Calculated properties

crystal; space group; theory; remark; surface energy γ [J/m2]
DyBi2O4Cl(001) surface; P4/mmm; r2SCAN; may be polar; 1.05
Cu2CdGeTe2S2(101) surface; C2; r²SCAN+rVV10; -; 0.54